DFT results

| crystal | system | theory | remark | mean ICOHP of the intact back bonds to O before the modification (lifted surface Sr bonded to 4 Cl of the added atoms) [eV] | mean ICOHP of the intact back bonds to O after the modification (lifted surface Sr bonded to 4 Cl of the added atoms) [eV] |
|---|---|---|---|---|---|
| initially bare tetragonal SrTiO3(001), SrO-ended, after adsorbing 5.0 HCl per nm² | 1.21 nm² cell | r2SCAN+rVV10 | a rebuilt layer, which a real surface needn't reach; from a provisional projection | -0.74 | -1.14 |